DFT results

At the r2SCAN+rVV10 level, the etch step (*Si)3Si(CH3) + HF(g) + HF(g) → (*Si)2SiF(CH3) + *SiH + HF(g) (HF breaking the Si-Si back bond, with a second HF as the proton's relay) on CH3-passivated Si(111) with one CH3 per outermost Si atom (1.15 nm² cell) (remark: not checked against measurements) shows a co-adsorption energy of both molecules before reaction (negative if bound) of -0.54 eV, a reaction energy (from the separated reactants to the separated products) of 0.08 eV, a reaction energy (from the separated reactants to the separated products, at the best site found) of -0.07 eV and a reaction energy (from the separated reactants to the adsorbed products, before desorption) of -0.27 eV.
According to HSE06-D3(BJ)//r2SCAN+rVV10, the reaction O-H* + SiMe3Cl + NH3 → O-SiMe3* + NH3·HCl (first ligand exchange) on α-cristobalite SiO2(101) with 4.9 single silanols per nm² (1.63 nm² cell) (remark: not checked against measurements) has a co-adsorption energy of both molecules before reaction (negative if bound) of -1.29 eV and a reaction energy (from the separated reactants to the adsorbed products, before desorption) of -1.81 eV.